DFT results

Q: What does r2SCAN+rVV10 give for monoclinic As₄Ca₈Cd₃MgTe₆ in Pm, No. 6?
A: The net spin moment is 0.00 μB/atom.

Task: estimate the PBE0 result for orthorhombic scandium gallium oxide ScGa₃O₆ in Pna2₁, No. 33.
Answer: calculated E_gap 5.81 eV